DFT results

hydroxylated (0001) surface of hexagonal La2O3 with 10.0 OH groups per nm², surface O atom (bonded to 2 La, and to Al of the adsorbate; 0.1 Å below the adsorbate-free surface's top heavy atom; one of 2 alike) beside the adsorbed product of the step O-H* + O-AlMeCl* → (O)2AlCl* + CH4 (earlier: AlMe2Cl monomer binds at O-H and loses Me as CH4), coverage 0.83 per nm²
functional: r²SCAN ΔSCF on r²SCAN+rVV10 geometries
remark: its lab check passed, but had no case like this; one of several forms of this termination; the surface is metastable, as it has a lower form; the substrate's O line converged slowly; the product may have lower forms
O 1s core-level shift excluding final-state screening, relative to the same line of the substrate: -0.23 eV

aminated m-HfO2(001) surface with bridging NH2 and bridging OH coverages of 3.8 and 3.8 nm⁻², respectively, O atom (bonded to H and O; accepting an H bond from N, donating an H bond to O) of intact adsorbed H2O2, coverage 0.95 per nm²
functional: r²SCAN ΔSCF on r²SCAN+rVV10 geometries
remark: not checked against measurements; the surface is metastable, as it has a lower form
O 1s initial-state CLS relative to the O bonded to H and O in the free H2O2 molecule: -0.22 eV